Computed values

With PBEsol, we obtain for tetragonal AlZrCN (space group P4/mmm) a mean atomic volume of 11.0 Å³/atom. Calculations on orthorhombic Ba2FeVO6 (space group Pmm2) with PBEsol yield a mean atomic volume of 12.4 Å³/atom.